Formula	Space group	Case	Method	Remark	Magnetization M [μ_B/atom]
MoNi2	Fd-3m	on the lattice of NbNi2	r2SCAN+rVV10	-	0.57
MnS	I-4m2	-	MGGAC	-	0.00
hexagonal CsEuS$_{2}$	P6$_{3}$/mmc	-	HSE06 hybrid DFT	-	1.50
cubic chromium monocarbide (CrC)	Fm$\bar{3}$m	+1.6% biaxial strain in the (110) plane, other dimensions held	revTPSS	-	0.87
monoclinic NaTlFe$_{2}$Se$_{4}$	C2	on the lattice of NaTlFe2S4	HSE06 hybrid DFT	-	0.00
monoclinic Ta$_{5}$Co	P2/m	-	HSE06 hybrid DFT	-	0.13
rhombohedral ZnMn$_{4}$S$_{2}$Te$_{3}$	R3m	-	DFT-LDA	-	1.73
triclinic Cs$_{3}$CuF$_{6}$	P$\bar{1}$	at 4 GPa	DFT (PBEsol)	-	0.20
SrLaFe2O6	Fm-3m	-	r2SCAN+SOC	-	0.82
orthorhombic RhNiAg$_{4}$	Pmmm	on the lattice of RhPdAg4	N12	-	0.09
L12 Ni$_{3}$In	-	-1.2% uniaxial strain along [001]	DFT (PBEsol)	-	0.17
Mg6NbV2Pb3	C2/m	on the lattice of Mg6Ti2NbPb3	r2SCAN+rVV10	-	0.32
orthorhombic MnFeCo$_{2}$Ni$_{8}$	Fmm2	-	DFT (PBEsol)	-	1.12
tetragonal La$_{2}$Mn$_{4}$Al$_{3}$GaC$_{2}$	I4mm	-	DFT (PBEsol)	-	0.25
orthorhombic NbMnIrNi	Pmmm	-	r2SCAN meta-GGA	-	0.69
rhombohedral nickel cyanamide (NiCN$_{2}$)	R$\bar{3}$m	-3% biaxial strain in the (0001) plane	r2SCAN meta-GGA	-	0.00
MnTiF6	Fm-3m	+1% uniaxial strain along [111]	r2SCAN meta-GGA	-	0.62
tetragonal TiCo$_{2}$Pt	P4/mmm	-1.5% biaxial strain in the (001) plane	WC	-	0.45
orthorhombic MnCd$_{3}$O$_{4}$	Pmmm	on the lattice of MgCd3O4	r2SCAN meta-GGA	-	0.62
tetragonal SrMnRuP$_{2}$	I$\bar{4}$m2	-	DFT-LDA	not the ground state	0.02
Ti2CrMn2Fe	C2/m	on the lattice of Zr2CrMn2Fe	rVV10	doubtful	0.54
tetragonal Pt$_{2}$CoIn	P4/mmm	-	WC	-	0.48
tetragonal CuMnAs	P4/nmm	-3% biaxial strain in the (001) plane	DFT (PBEsol)	not the ground state	0.80
orthorhombic MgTi$_{2}$Pt$_{2}$	Immm	-	WC	-	0.17
hexagonal Li$_{3}$Ru	P6$_{3}$/mmc	-	HSE06 hybrid DFT	-	0.28
monoclinic CaMnS$_{2}$O$_{8}$	C2/m	-	LAK	-	0.42
VWS3Se	P3m1, trigonal	(0001) in-plane biaxial strain of +0.5%	rVV10	-	0.14
BaCrF6	R-3m	+0.5% biaxial strain in the (0001) plane	r2SCAN+rVV10	-	0.25
tetragonal RuPdNi$_{2}$	P4/mmm	on the lattice of MnPdNi2	r2SCAN-L	-	0.91
NiPt2Co	P4/mmm	-	vdW-DF-cx	-	0.86
TiAlO3	R-3	-0.5% biaxial strain in the (0001) plane	HSE06 hybrid DFT	-	0.20
Mo2Fe	P-3m1	at 2.5 GPa	PBEsol+SOC	-	0.66